First-principles data

ScY2N3 (Immm, No. 71)
functional: r2SCAN
net spin moment: 0.00 μ_B/atom

Ba3Si4P6 (P21/m, No. 11)
functional: r2SCAN+rVV10
net spin moment: 0.00 μ_B/atom

Cu9Ni2La3 (Immm, No. 71)
functional: r2SCAN
net spin moment: 0.00 μ_B/atom

In2AgNa2 (R-3m, No. 166)
functional: r2SCAN
net spin moment: 0.00 μ_B/atom